First-principles data

Crystal	Symmetry	Case	Theory	Remark	Result
Hf2Pt9Sb	P4/mmm	neutral Pt vacancy (V(Pt)) (site 2 of 4), 24-atom cell, μi = μi(pure element)	PET-OMAD-S (machine-learned potential)	-	formation energy 2.20 eV
C40 CrSi2	P6222	(0001) surface, 10.5 Å thin film	PBEsol	-	surface energy 2.17 J/m2
RbEuS2	R-3m	-	HISS	-	net magnetic moment 1.50 μB/atom
Heusler ErPd2In	-	neutral In on the Pd site (In(Pd)), supercell size: 32 atoms	PBEsol	-	largest spin moment on one atom 2.610 μB
MgScGaS4	Imma	P-on-S substitution (P(S)) (next to 1 Ga, 1 Mg and 2 Sc), substituted fraction x = 1/16	PBEsol	doubtful: the moment doesn't fit the electron count, so bands are partly filled on this k-mesh	net spin moment of the cell 1.111 μB; largest spin moment on one atom 0.394 μB
Mg4AuCu	I422	-	r²SCAN	-	density of states within about 0.4 eV of the Fermi level 0.339 states/eV per atom
NbPtS2Se2	Pm	-	HSE06+D3(BJ)	-	calculated band gap 0.00 eV
Nb5Te4	I4/m	P-on-Te substitution (P(Te)), substituted fraction x = 1/12	r2SCAN+SOC	doubtful: it includes the strain energy of another functional's geometry	substitution energy -0.98 eV
Sr7H12Cl2	P-6	-	r²SCAN	-	calculated widest gap near the Fermi level 4.412 eV; calculated gap between filled and empty levels 4.412 eV
4Hb-TaSe2	P63/mmc	Bi substituting for Ta (site 1 of 2), 1 in 16	r2SCAN+D3(BJ)	-	lattice constant a 3.517 Å; lattice constant c 25.07 Å; mean distance from the doped site to its 6 nearest neighbours 2.748 Å; change in volume per atom 2.336 %
CoPd3	P4/mmm	(110) surface, 7.6 Å film	PBEsol	-	density of states within about 0.2 eV of the Fermi level 1.222 states/eV per atom; spin polarisation near the Fermi level -55.58 %; largest spin moment on one atom 2.158 μB
Nb2Mo4IrAl	Pm	neutral Ir on the Nb site (Ir(Nb)) (site 1 of 2), supercell size: 32 atoms	r2SCAN+SOC	-	density of states within about 0.4 eV of the Fermi level 0.849 states/eV per atom
Sc5Co	P-1	-	r²SCAN	-	volume 21.6 Å³/atom
Zr3Ni2Si4	C2/m	neutral Si vacancy (V(Si)) (3-fold site), 27-atom cell, μi = μi(pure element)	PET-MAD-S 1.6 (machine-learned potential)	-	formation energy 1.84 eV
Ti3Rh	Cmcm	-	PET-OMAD-S (machine-learned potential)	without LO-TO splitting	highest zone-center phonon frequency 289 cm-1
AgCrO3F	C2/m	-	r2SCAN+D3(BJ)	-	calculated widest gap near the Fermi level 1.611 eV; calculated gap between filled and empty levels 1.611 eV